DFT results

Crystal, Space group, Case, Functional, Remark, Result
Ti3Pd8Zn2Sn3, Pm-3m, -, PBEsol+DMFT at 600 K with a fixed double counting, -, magnetic-ion contribution to the states at the poorer edge of the DMFT gap (0 if there is no gap or a wide band sets it) 0.00 %
NO₂, Pnma, (221) facet, r2SCAN+rVV10, perhaps lowered by a distortion, surface energy per unit area 0.2 J m-2
Ir₅NiCo₄, P2/m, -, DFT-r2SCAN, -, V/N 13 A^3/atom
Pd₂NiCo, P2/m, -, DFT-r2SCAN, -, heat of formation 0.0 eV/atom
Cr₅Mg₂C₃, P2₁/m, -, DFT-r2SCAN, -, V/N 12 A^3/atom
LiNO₃, P4₃32, -, evGW0 from r2SCAN, -, Eg^dir (evGW₀) 9.93 eV
CoFe₃As₄, Pm, -, DFT-r2SCAN, -, calculated band-gap energy 0.0 eV
MgLaSi₂, Cmmm, -, DFT-r2SCAN, -, magnetic moment per atom 0.0 μ_B/atom
MnTi₆Ge, C2/m, -, DFT-r2SCAN, -, theoretical density 5.42 g/cm^3; energy above the convex hull of competing phases 37 meV per atom; crystal binding energy relative to isolated atoms 4.65 eV/atom; total density of states (TDOS) at EF 0.80 per eV per atom
CoFe₄B₃, Fmm2, -, DFT-r2SCAN, -, V/N 9 A^3/atom
TbSn3Bi5, R3m, -, r2SCAN+rVV10, 4f moments left out, magnetic moment per atom 0.0 μ_B/atom
Cu₅LaSi, I4/mcm, -, DFT-r2SCAN, -, theoretical density 7.31 g/cm^3; energy above the convex hull of competing phases 274 meV per atom; crystal binding energy relative to isolated atoms 4.03 eV/atom; total density of states (TDOS) at EF 0.72 per eV per atom
W₂SiO₆, P2₁/c, -, DFT-r2SCAN, -, heat of formation -2.3 eV/atom
CoCrThYSi₄, Pmmn, (011) facet, DFT-r2SCAN, -, work function φ 3.4 eV
CaBa₃Si₂O₈, P3̄m1, -, DFT-HSE06, -, calculated band-gap energy 6.4 eV
Ag₂VO₈P₂, P2₁/c, -, r2SCAN+U, -, heat of formation -2.0 eV/atom
Sn₃InMgCs₃, P2₁2₁2₁, -, HSEsol, -, calculated direct gap Eg^dir 1.33 eV; calculated SOC-corrected band gap 1.29 eV; theoretical density 4.16 g/cm^3; energy above the convex hull of competing phases 48 meV per atom
VAcO₃, Imma, -, r2SCAN+U, -, theoretical density 8.57 g/cm^3; energy above the convex hull of competing phases -165 meV per atom
W₂Fe₂Cu₃O₁₂, Pn3̄, -, r2SCAN+U, -, magnetic moment per atom 0.4 μ_B/atom
NiTcW₂TaZr₃C₄, P4mm, -, DFT-PBEsol, -, V/N 13 A^3/atom
NiScAs, F4̄3m, "(210) facet, spin-unpolarized", DFT-r2SCAN, -, surface energy per unit area 1.8 J m-2
Ti6CuGa, Pmm2, -, DFT-r2SCAN, the magnetic order is undecided, highest magnetic moment on any atom 0.85 μ_B; net magnetization 0.04 T; Fermi-level spin polarization magnitude 1 %
Cu₂Pd₃Ni, P4/mmm, -, DFT-r2SCAN, -, modulus of rigidity (G) 49 GPa; Young's modulus (Y) 134 GPa
B2 CuSc, -, -, DFT-r2SCAN, -, bulk elastic modulus 96 GPa